DFT results

When AlAu2Cu9 [P-3m1] is calculated with optB88-vdW (remark: doubtful: it includes the strain energy of another functional's geometry), the excess enthalpy over a mechanical mixture of Pm$\bar{3}$m AuCu$_3$ and Pm$\bar{3}$m AlCu$_3$ is 14.97 meV per atom.